{"compound": "GaN", "system": "N_{i}–Sc_{Ga} center, net spin 1 μB at charge +2 and 2 μB at charge +1", "method": "HISS", "remark": "such values missed their lab check", "classical (Franck-Condon) emission energy for radiative electron capture at charge +2 [eV]": 1.55, "optical ionization energy (vertical) for hole detrapping from charge +2 [eV]": 2.51}
{"compound": "AlN", "system": "V_{N}–Si_{Al} center, net spin 1 μB at charge +3 and 0 μB at charge +2, in a metastable form at charge +3", "method": "HISS", "remark": "one charge is never the lowest (negative U); the pair isn't bound at some charges; such values missed their lab check", "classical (Franck-Condon) emission energy for radiative electron capture at charge +3 [eV]": 4.38, "optical ionization energy (vertical) for hole detrapping from charge +3 [eV]": 2.24}
{"compound": "β-Si3N4", "system": "Tc_{Si} center, net spin 1 μB at charge -2 and 0 μB at charge -3, in a metastable form at charge -2", "method": "HISS", "remark": "one charge is never the lowest (negative U); such values missed their lab check", "classical (Franck-Condon) emission energy for radiative electron capture at charge -2 [eV]": 1.94, "vertical defect-to-conduction-band transition energy, initial charge -3 [eV]": 3.47, "vertical emission energy for radiative hole capture at charge state -3 [eV]": 3.15, "optical ionization energy (vertical) for hole detrapping from charge -2 [eV]": 4.68}
{"compound": "InGaZnO4", "space_group": "P2/m", "system": "V_{Zn}–Al_{Ga} center, with its cations ordered, net spin 1 μB at charge +1 and 0 μB at charge 0", "method": "HSE06", "remark": "one charge is never the lowest (negative U); such energies were too low in their lab check", "classical (Franck-Condon) emission energy for radiative electron capture at charge +1 [eV]": 0.15, "vertical defect-to-conduction-band transition energy, initial charge 0 [eV]": 2.99, "optical ionization energy (vertical) for hole detrapping from charge +1 [eV]": 2.87}